Task: estimate the r2SCAN+rVV10 result for a free-standing (0001)-cut membrane of corundum-structured Al2O3 (R-3c) comprising 8 cationic layers (4.8 x 4.8 x 13.0 Å reference cell for hkl, uncovered surfaces) (remark: not checked against measurements; the k-mesh can miss a band edge).
Answer: EA (bulk band edge, mean of both faces) -0.41 eV